Calculated properties

Task: estimate the PET-OMat-S (machine-learned potential) result for Ti2CoCu (P4/mmm) (+4.5% shear strain between [100] and [001]).
Answer: strain energy 3.534 meV atom⁻¹ and τ<sub>shear</sub> 1.908 GPa

Q: What does LDA give for tetragonal Mn<sub>2</sub>Cu<sub>3</sub>Ni<sub>3</sub> (P-4m2)?
A: The mean atomic volume is 10.8 Å^3/atom.